[r²SCAN] ScW2N5 in P21/c: volume = 13 Å³ per atom
[r²SCAN] TaMn2SiC2 in #194: theoretical band gap = 0.0 eV
[r²SCAN] Nb3Mn2Pd in #141: formation energy = 0.0 eV per atom
[HSE06] scheelite-type RbOsO4: theoretical least direct gap = 1.94 eV
[r2SCAN+rVV10] GeSe2 in #137: volume = 26 Å³ per atom
[r2SCAN+rVV10] CuIn2Si2N5 in #4: formation energy = -0.6 eV per atom
[r²SCAN] Cs2KCr3H12 in #166: density = 3.25 g/cm³, energy above competing phases = 15 meV/atom, cohesive energy = 2.43 eV/atom
[r²SCAN] Hf3Si in #82: volume = 20 Å³ per atom
[r2SCAN+rVV10] MgZn2Ga2P4 in #8, non-spin-polarized: density = 3.93 g/cm³, cohesive energy = 3.27 eV/atom
[HSE06] In3As4Br9 in R3m: theoretical band gap = 1.7 eV
[r²SCAN] LaYSc2O6 in #31: formation energy = -3.8 eV per atom
[r2SCAN+rVV10] Fe2SBr2 in #5: formation energy = -0.6 eV per atom
[r2SCAN+U] HfTi3O5 in #44: density = 5.97 g/cm³, energy above competing phases = 182 meV/atom, states at Fermi level = 0.14 per eV per atom
[r²SCAN] Mg2NbN3 in Ccc2: electronic permittivity by r2SCAN = 5.26
[r2SCAN+rVV10] ordered Mg0.5Cd0.5As4 (011) surface in #2: surface energy = 0.7 J/m²
[r2SCAN+rVV10] Sr2SnC3 in #69 (remark: the magnetic order is undecided): largest atomic moment = 0.06 μB, magnetisation = 0.02 T, size of the spin polarisation at Fermi level = 2 %
[r2SCAN+U] LaV3O6 in C2221: largest atomic moment = 1.49 μB, magnetisation = 0.00 T, lead of parallel spins over the best other order = -66 meV per magnetic atom
[r²SCAN] Mo3MnC2 in Pc, (111) surface: surface energy = 2.6 J/m²
[r²SCAN] Ca2Mg2OF6 in #227: formation energy = -3.8 eV per atom
[r2SCAN+rVV10] Fe2SiO3Se in #139: formation energy = -1.8 eV per atom
[r2SCAN+DMFT at 600 K with a fixed double counting, paramagnetic] Fe3Pt in #225, double counting: fixed, bands: r2scan, kelvin: 600: paramagnet's gap by DMFT = 0.0 eV, paramagnet's largest lasting local moment along one axis by DMFT = 2.44 μB, largest instantaneous local moment along one axis by DMFT = 2.70 μB
[r2SCAN+U] FeMo3O6 in #7: largest atomic moment = 3.82 μB, magnetisation = 0.20 T, lead of parallel spins over the best other order = -201 meV per magnetic atom
[r2SCAN, with a core hole] MgB2C6 in #14, element: C: mean C 1s binding energy with a core hole = 283.15 eV, range of the C 1s binding energies over the sites = 1.69 eV
[r2SCAN+rVV10] Cu2AsF in #1: volume = 14 Å³ per atom